According to HSE06-D3(BJ) on r2SCAN+rVV10 geometries, an antiparallel bilayer of boron phosphide on MoS2 in AbA Ac stacking (stacking listed bottom to top, anions in uppercase, layers strained to a common in-plane lattice constant) (remark: not checked against measurements; sensitive to the layer spacing, which this method didn't relax) has an energy relative to AbA Ba stacking of 37.41 meV per unit cell.
At the optB86b-vdW level, an antiparallel bilayer of boron phosphide on WS2 midway between AbA Ba and AbA Cb stacking (stacking listed bottom to top, anions in uppercase, layers strained to a common in-plane lattice constant) (remark: not checked against measurements; sensitive to the choice of valence shells) shows an energy relative to AbA Ba stacking of -5.28 meV per unit cell and an interlayer spacing between the facing atomic planes of 3.437 Å.